Compound; System; Method; Remark; Result
Si; substitutional antimony neighboring substitutional gold (Sb(Si)–Au(Si)), in its lowest form at each charge; DFT (r2SCAN); the spin is unsure; "algebraically smallest eigenvalue of P_ij, the elastic dipole tensor, in the 0 charge state (positive if the crystal expands) -0.7 eV; intermediate eigenvalue of the elastic dipole tensor in charge state 0 (positive for lattice expansion) 12.9 eV; largest principal value of the elastic dipole tensor in charge state 0 (positive for lattice expansion) 14.0 eV"
4H-SiC; antisite carbon on the silicon sublattice neighboring aluminum on the silicon site (C(Si)–Al(Si)), in its lowest form at each charge; DD-r2SCAN; not checked against measurements; "lowest diagonal component of the elastic dipole tensor in its principal axes, for charge state -1 and a Fermi level at the valence band edge (positive if it swells the crystal) -11.1 eV; median eigenvalue of P_ij for q = -1 and E_F = E_v (positive = lattice expansion) -8.9 eV; P_max(q = -1, E_F = E_VBM), largest eigenvalue of the elastic dipole tensor (positive = expansion) -6.7 eV"
m-HfO2; nitrogen interstitial neighboring tantalum on the hafnium site (N(i)–Ta(Hf)), in its lowest form at each charge; hybrid DFT (HSE06); "the pair may not be bound; not checked against measurements"; "lowest diagonal component of the elastic dipole tensor in its principal axes, for charge state +2 and a Fermi level at the valence band edge (positive if it swells the crystal) -7.9 eV; median eigenvalue of P_ij for q = +2 and E_F = E_v (positive = lattice expansion) 3.0 eV; P_max(q = +2, E_F = E_VBM), largest eigenvalue of the elastic dipole tensor (positive = expansion) 5.1 eV"